Compound & Symmetry & System & Theory & Remark & Result & experimental value \\
\hline
ordered CuIn$_{0.5}$Ga$_{0.5}$O$_2$ & P-6m2 & - & BLYP+D3(BJ) & - & ΔH$_f$ -1.25 eV atom⁻¹ & - \\
SnSi$_2$Ge$_3$ & I-4m2 & +3% (001) biaxial strain, out-of-plane dimension fixed & PET-OMat-S (machine-learned potential) & without LO-TO splitting & highest optical phonon frequency at Γ 348 1/cm & - \\
Cs$_2$CuPBr$_6$ & P4/mmm & - & DFT-PBEsol & - & mean density of states in a window of roughly ±0.2 eV centred on E$_F$ 0.166 states/eV per atom & - \\
cubic strontium hafnate & - & P = 8 GPa & DFT-PBE & doubtful & hole effective mass m$_h$* harmonically averaged over directions 1.223 m₀ & - \\
titanium orthosilicate & F-43m & - & DFT-PBEsol & - & volume 20.5 Å^3/atom & - \\
Ba$_3$Au$_2$ & R-3 & +2% isotropic strain within the (0001) plane & DFT-PBEsol & - & strain perpendicular to the (0001) plane -1.812 % & - \\
ScTaFe$_3$Pt$_3$ & P-4m2 & +1% isotropic strain within the (001) plane & DFT-PBE & - & magnetic moment 0.71 μB/atom & - \\
PZO & P4mm & -1% isotropic strain within the (001) plane & PET-MAD-S 1.6 (machine-learned potential) & without LO-TO splitting & highest optical phonon frequency at Γ 560 1/cm & - \\
ZrGeSi$_4$N$_8$ & Pm & uniaxial [001] strain of +3% & GFN1-xTB (tight binding) & - & volume 12.2 Å^3/atom & - \\
Ba$_2$YCu$_5$S$_6$ & C2/m & +1.5% (100) biaxial strain, out-of-plane dimension fixed & MACE-MPA-0 (machine-learned potential) & - & E$_{strain}$ 3.899 meV per atom; mean in-plane normal stress in the tension-positive convention 1.938 GPa & - \\
ordered In$_{0.2}$Ga$_{0.8}$P$_{0.8}$Sb$_{0.2}$ & R3m & uniaxial [0001] strain of +0.5% & DFT (r2SCAN) & - & E$_{strain}$ 0.253 meV per atom; σ (uniaxial, tension positive) 0.729 GPa & - \\
Zr$_2$TaNb$_2$N$_5$ & Imm2 & uniaxial [100] strain of +1% & DFT-PBE & - & volume 11.3 Å^3/atom & - \\
InBSb$_2$ & R3m & - & DFT-PBE & - & lowest zone-center optical phonon frequency (negative if imaginary) 44.35 1/cm & - \\
NiZnSn8 & C222 & +1.5% biaxial strain in the (100) plane, other dimensions held & DFT-PBE & - & average nearest-neighbor distance ⟨d$_{NN}$⟩ 2.775 Å; smallest first-neighbour distance of zinc 2.937 Å; longest Zn bond length in the first coordination shell 2.937 Å & - \\
Cs2PdF6 & Fm-3m & +1% uniaxial strain along [111] & SCAN & - & computed E$_g$ (direct) 2.999 eV & - \\
ZrW2TiSi4 & Pmm2 & +1% biaxial strain in the (100) plane & SevenNet-0 (machine-learned potential) & - & E$_{strain}$ 1.781 meV per atom; mean in-plane normal stress in the tension-positive convention 1.741 GPa & - \\
CuAl2 & I4/mmm & on the lattice of RuAl2 & DFT-PBE & - & average nearest-neighbor distance ⟨d$_{NN}$⟩ 2.606 Å; avg. NN distance at the Cu site (14 neighbors) 2.803 Å & - \\
Ti$_6$InSb & P-6m2 & P = 7.5 GPa & MACE-MPA-0 (machine-learned potential) & - & volume 16.9 Å^3/atom & - \\
LiNiGaF$_6$ & P-31c & - & PBE+U & - & ΔH$_f$ -2.80 eV atom⁻¹ & - \\
SnPtS$_4$ & - & sheet & HSE06@PBE & - & ionization energy 6.67 eV & - \\
Ba2ZrSnO6 & Fm-3m & - & rev-vdW-DF2 & doubtful & hole effective mass m$_h$* harmonically averaged over directions 1.214 m₀ & - \\
ScPb2TaO6 & Amm2 & +2.4% biaxial strain in the (010) plane & hybrid DFT (HSE06) & - & computed E$_g$ (direct) 4.093 eV & - \\
layered perovskite potassium tetrafluoromanganate(II) & - & - & DFT-PBE & - & largest single-site spin moment (m$_{max}$) 4.387 Bohr magnetons & ordered moment 4.54 μB (K2NiF4 type, single crystal, for Mn, 4.2 K, neutron scattering) \\
BiTiO$_3$ & R3m & - & MACE-MPA-0 (machine-learned potential) & - & second-order elastic constant C$_{44}$ 45.31 GPa; Poisson's ratio (Voigt–Reuss–Hill average) 0.308; longitudinal sound speed in the polycrystalline material 4.699 km s⁻¹; polycrystalline transverse sound velocity 2.474 km s⁻¹; Debye characteristic temperature from elastic data 349.1 K & - \\